compound & space group & case & theory & remark & result & experiment \\
\hline
rhombohedral CdGa4P4S & R3m & point defect Os_Cd & the study of a defect in HSE06 (with r2SCAN's lattice and size correction) & - & EC − ED (HSE06) 1.47 eV; defect acceptor charge transition level (CTL) relative to EV from the HSE06 hybrid functional 1.52 eV; deepest defect energy level above the VBM or below the CBM, whichever is closer (DFT-HSE06) 0.86 eV & - \\
SbTe2 & P-3m1 & - & r2SCAN+rVV10 & - & energy per unit area required to peel a layer from the bulk 23.9 meV Å⁻²; E_exf (no vdW term) 6.2 meV Å⁻² & - \\
orthorhombic nickel(II) chromite & Imma & - & r2SCAN+U & the magnetic order is undecided & net magnetization 0.00 T; energy change from FM to the most stable non-FM ordering -50 meV per magnetic atom & NiCr2O4 (spinel, Fd-3m): saturation moment per atom 0.0471 μB (4 K) \\
AsTeSe2 & P1 & - & r2SCAN+D4 & - & magnetization M 0.00 Bohr magnetons per atom & - \\